Compound & Space group & Functional & C$_{abs}$/V of a small sphere in water (400–700 nm) [μm²/μm³] & C$_{abs}$/V of a small sphere in water (700–1350 nm) [μm²/μm³] \\
\hline
CoPtS$_{4}$ & C2/m, no. 12 & r2SCAN+rVV10 & 11 & 6.4 \\